Computed values

Q: What does HSE06 + spin-orbit coupling give for the interface of In₀.₀₆₂₅Al₀.₄₃₇₅Ga₀.₅N with GaN (substrate: GaN(0001)) (remark: this method failed a lab check: barrier for holes)?
A: The hole barrier from the first layer into the second is -0.286 eV.

Task: estimate the r2SCAN+rVV10 with HSE06 band edges result for the ML PdSe₂/ZrTe₂ interface (remark: this method failed a lab check: a barrier's change between two contacts, against spectra).
Answer: electron barrier 1.273 eV and hole barrier 0.972 eV

Q: What does r2SCAN with HSE06 band edges give for the interface between V₃Rh and AlGaSb₂(110) (remark: this method failed its lab check)?
A: The electron barrier is 0.34 eV and the hole barrier is 0.51 eV.

Q: What does r2SCAN+rVV10 with HSE06 band edges give for the Cu₂CdGeS₄(010) (Pmn2₁)/Bi₂Te₂Se(0001) (R-3m) heterointerface?
A: The valence offset (film less substrate) is -0.40 eV.

Q: What does r2SCAN+rVV10 give for the Os(0001)–YF₃(010) interface?
A: The spacing is 2.19 Å.

Q: What does r2SCAN+rVV10 give for the Cu(111)–NiSi(011) interface?
A: The work of separation is 2.99 J/m², the work of adhesion (at most twice the metal's surface energy) is 2.99 J/m², the contact angle is 52 degrees and the spacing is 1.74 Å.

Task: estimate the r2SCAN meta-GGA result for TiC(111)/4H-SiC(000-1) contact with interfacial As_Si substitution (at a coverage of 3.05 × 10¹⁴ atoms cm⁻²) (remark: a nearly equal site gives another shift; an idealized interface; this method failed its lab check on Si and Ge).
Answer: energy relative to the main interface site (in place of Si, in the interior of 4H-SiC) 0.15 eV, energy relative to the main interface site (in place of Si, in the sixth atomic layer of 4H-SiC) 0.14 eV, energy relative to the main interface site (in place of Si, in the fourth atomic layer of 4H-SiC) 0.00 eV and energy relative to the main interface site (in place of Si, in the second atomic layer of 4H-SiC) 0.03 eV

Task: estimate the r2SCAN with HSE06 band edges result for the interface between YGa and AlN(0001) (remark: this method failed its lab check).
Answer: electron barrier 2.23 eV and hole barrier 3.38 eV

Q: What does r2SCAN+rVV10 give for Pmmn RuB2(110) on P-4m2 InGaP2(112) [zincblende (110)] (remark: this method failed a lab check: work of separation)?
A: The work of separation is 2.08 J/m².

Task: estimate the r2SCAN meta-GGA result for Ru with As in solid solution (550 K).
Answer: free energy of segregation to grain boundaries -1.048 eV, segregation energy at the deepest site -1.279 eV and volume added per dissolved atom 1.249 Å³

Task: estimate the r2SCAN+rVV10 with HSE06 band edges result for Fd-3m MgAl2O4(110) on P4mm BaTiO3(110).
Answer: valence offset (film less substrate) -0.53 eV and conduction offset (film less substrate) 3.45 eV

Q: What does r2SCAN meta-GGA give for N in place of C at the interface of SiO2 on 4H-SiC(0001) (1.74×10¹⁴ per cm²) (remark: a nearly equal site gives another shift; includes band bending; a lone dopant may differ; an idealized interface; this method failed its lab check)?
A: The potential step from the dopant (rise of SiO2's bands against SiC's) is -1.24 eV.